crystal	space group	method	result	measured
half-Heusler TiRhSn	-	r²SCAN+rVV10	ρ 7.79 g/cm3; energy above the convex hull of competing phases 70 meV atom⁻¹; cohesive energy of the solid 5.37 eV/atom; total DOS at the Fermi energy 0.89 per eV per atom	-
Ta2NbS3Cl3	P3m1	vdW-DF-cx	ρ 6.40 g/cm3; energy above the convex hull of competing phases 29 meV atom⁻¹	-
RbMgH3	Pm-3m	r²SCAN	ρ 2.72 g/cm3; energy above the convex hull of competing phases 8 meV atom⁻¹; cohesive energy of the solid 2.22 eV/atom	-
Rh-Cu-Tl-Sn compound Rh2CuTl2Sn	Cmmm	r²SCAN	ρ 11.08 g/cm3; energy above the convex hull of competing phases 143 meV atom⁻¹; cohesive energy of the solid 3.80 eV/atom; total DOS at the Fermi energy 0.49 per eV per atom	-
La2SbN	P4/nmm	r²SCAN+rVV10	ρ 6.40 g/cm3; energy above the convex hull of competing phases -39 meV atom⁻¹; cohesive energy of the solid 5.62 eV/atom; total DOS at the Fermi energy 0.05 per eV per atom	-
barium copper oxide Ba2CuO4	I4/mmm	r²SCAN	ρ 6.44 g/cm3; energy above the convex hull of competing phases 64 meV atom⁻¹; cohesive energy of the solid 4.69 eV/atom; total DOS at the Fermi energy 0.34 per eV per atom	-
nickel palladium hydride NiPdH2	Fdd2	r²SCAN	ρ 9.15 g/cm3; cohesive energy of the solid 3.35 eV/atom; total DOS at the Fermi energy 0.297 per eV per atom	-
ordered Cd0.5Zn0.5S	I-42d	r²SCAN	ρ 4.51 g/cm3; energy above the convex hull of competing phases 8 meV atom⁻¹; cohesive energy of the solid 3.00 eV/atom	-
molybdenum lead sulfide Mo2Pb9S4	P-3m1	r²SCAN+rVV10	ρ 9.59 g/cm3; cohesive energy of the solid 3.81 eV/atom; total DOS at the Fermi energy 0.343 per eV per atom	-
ZnSnSb2	I-42d	r²SCAN+rVV10	ρ 5.72 g/cm3; energy above the convex hull of competing phases -41 meV atom⁻¹; cohesive energy of the solid 2.77 eV/atom	density 5.752 g/cm³ (chalcopyrite, X-ray)
Tc-Os compound TcOs3	P63/mmc	r²SCAN	ρ 19.77 g/cm3; energy above the convex hull of competing phases -13 meV atom⁻¹; cohesive energy of the solid 7.74 eV/atom; total DOS at the Fermi energy 0.64 per eV per atom	-
lanthanum magnesium aluminum selenide La3MgAlSe7	P63	r²SCAN	ρ 5.37 g/cm3; energy above the convex hull of competing phases -18 meV atom⁻¹; cohesive energy of the solid 4.86 eV/atom	-
TlPdPS4	P42/mcm	r²SCAN+rVV10	ρ 3.94 g/cm3; energy above the convex hull of competing phases 34 meV atom⁻¹; cohesive energy of the solid 3.64 eV/atom	-
Ta2O5	I41/amd	GGA-PBEsol	ρ 7.61 g/cm3	Ta2O5 (α, orthorhombic (low)): density 8.3 g/cm³
SbAsS3	Pna21	r²SCAN+D4	ρ 3.65 g/cm3	SbAsS3 (getchellite, P21/c): density 3.92 g/cm³ (measured specific gravity)
LuAuPb	P63mc	r²SCAN	ρ 13.31 g/cm3; cohesive energy of the solid 4.13 eV/atom; total DOS at the Fermi energy 0.141 per eV per atom	-
zirconium tin oxide ZrSnO4	Pca21	r²SCAN	ρ 6.22 g/cm3; cohesive energy of the solid 6.16 eV/atom	-
calcium cobalt niobium oxide Ca2CoNbO6	R-3	r²SCAN+U	ρ 4.93 g/cm3; energy above the convex hull of competing phases 31 meV atom⁻¹	-
Zn2(TeO3)Cl2	Pccn	r²SCAN+rVV10	ρ 4.14 g/cm3; energy above the convex hull of competing phases -19 meV atom⁻¹; cohesive energy of the solid 3.54 eV/atom	-
lithium thallium bismuth fluoride Li2TlBi3F16	P-4	r²SCAN	ρ 6.29 g/cm3; cohesive energy of the solid 3.62 eV/atom	-
Li-Hg compound Li7Hg	Pm-3	GGA-PBEsol	ρ 2.83 g/cm3; total DOS at the Fermi energy 0.37 per eV per atom	-
NaTl4	C2/m	r²SCAN	ρ 9.55 g/cm3; cohesive energy of the solid 1.95 eV/atom; total DOS at the Fermi energy 0.441 per eV per atom	-
tin sulfide SnS	Cmmm	r²SCAN+rVV10	ρ 5.29 g/cm3; energy above the convex hull of competing phases 125 meV atom⁻¹; cohesive energy of the solid 3.67 eV/atom; total DOS at the Fermi energy 0.13 per eV per atom	SnS (Pnma): cohesive energy 682 kJ/mol, or 3.53 eV per atom (heats of formation); SnS (orthorhombic, Pnma): density 5.08 g/cm³
hafnium cobalt silicide HfCoSi	Pnma	r²SCAN	ρ 10.25 g/cm3; energy above the convex hull of competing phases -50 meV atom⁻¹; cohesive energy of the solid 6.06 eV/atom; total DOS at the Fermi energy 0.40 per eV per atom	-